Calculated properties

With HSE06 on r²SCAN+rVV10 geometries, we obtain for a Pca2_1 HfO<sub>2</sub> (101) slab in vacuum (8 cation layers) (polar axis [001], adsorbed species: OH⁻ (positive face) and H⁺ (negative face), 1 each per 36 Å²) (remark: not checked against measurements; sensitive to the arrangement of H) a vacuum level of the positively polarized surface relative to the negatively polarized surface of 0.28 eV and an ionisation energy change ΔIE from the bare film (bulk band-edge reference, two-face average) of -0.55 eV.
Calculations on a Pca2_1 ZrO<sub>2</sub> (001) slab in vacuum (6 cation layers) ([001] polar axis, two-sided NH<sub>3</sub> adsorption, 1 per side per 27 Å² cell, sides defined by the as-cut polarization) with PBEsol on r²SCAN+rVV10 geometries (remark: not checked against measurements; the film left that phase as it relaxed, and what it became depends on the search; sensitive to the arrangement of H) yield a vacuum level of the positively polarized surface relative to the negatively polarized surface of 0.00 eV.
Calculations on a Pca2_1 Hf<sub>0.5</sub>Zr<sub>0.5</sub>O<sub>2</sub> (111) slab in vacuum (5 cation layers) ([001] polar axis, Hf and Zr on alternating atomic planes, adsorption of 4 H<sub>2</sub>O per face plus transfer of 1 H⁺ from the positive to the negative face in each 45 Å² cell) with PBEsol on r²SCAN+rVV10 geometries (remark: not checked against measurements; some molecules are loosely bound and turn easily; sensitive to the arrangement of H) yield a vacuum level of the positively polarized surface relative to the negatively polarized surface of 0.64 eV.